First-principles data

HSE06 predicts that Ru4Mn2Mo5Ta [I4mm, tetragonal] (remark: doubtful: it includes the strain energy of another functional's geometry) has a formation enthalpy of 0.38 eV atom⁻¹. r2SCAN predicts that Mg3YSc3 [P63/m] has a formation enthalpy of 0.00 eV atom⁻¹. PBEsol gives GaAl2In2As4Sb [Imm2, orthorhombic] a formation enthalpy of -0.25 eV atom⁻¹. PBEsol gives orthorhombic perovskite OsNaO3 a formation enthalpy of -1.31 eV atom⁻¹. MACE-MPA-0 (machine-learned potential) predicts that hexagonal digallium trisulfide [P61, hexagonal] has a formation enthalpy of -0.68 eV atom⁻¹. In the lab, Ga2S3 (Cc) shows a formation enthalpy of -122.8 kcal/mol (298 K). PBEsol predicts that Zn3Ta2NbF18 [Immm] has a formation enthalpy of -2.67 eV atom⁻¹. rSCAN gives In3Os [P42/mnm, tetragonal] (remark: doubtful: it includes the strain energy of another functional's geometry) a formation enthalpy of -0.07 eV atom⁻¹. BEEF-vdW gives NiMg2S3O [Amm2, orthorhombic] a formation enthalpy of -1.09 eV atom⁻¹. r2SCAN+SOC gives V2TaSi6 [C222, orthorhombic] a formation enthalpy of -0.44 eV atom⁻¹. r2SCAN gives a freestanding sheet of Sn3TaS6Se2 [Pm, monoclinic] (1-layer slab) (remark: doubtful: it includes the strain energy of another functional's geometry) a formation enthalpy of -0.61 eV atom⁻¹. r2SCAN+D3(BJ)+SOC predicts that a freestanding sheet of Pt3SnS2Se6 [Pm, monoclinic] (1-layer slab) (remark: doubtful: it includes the strain energy of another functional's geometry) has a formation enthalpy of -0.37 eV atom⁻¹. PBEsol predicts that Ge2SnSiO8 [P-1, triclinic] has a formation enthalpy of -1.95 eV atom⁻¹. PET-OMat-S (machine-learned potential) gives TiTa4NbGe3 [R3] a formation enthalpy of 0.03 eV atom⁻¹. r2SCAN gives HgZnSSe [Cm] a formation enthalpy of -0.53 eV atom⁻¹. r2SCAN predicts that In4RbI5 [I4/m, tetragonal] has a formation enthalpy of -0.86 eV atom⁻¹. PET-MAD-S 1.6 (machine-learned potential) gives PbGeSi14C4 [P1, triclinic] a formation enthalpy of 0.30 eV atom⁻¹.